Simulation summary

At the optB88-vdW level, the Ti-Nb-Rh-Pb compound TiNbRh6Pb4 (Cmmm) shows an electronic density of states near the Fermi level (within about 0.4 eV) of 0.766 states/eV per atom.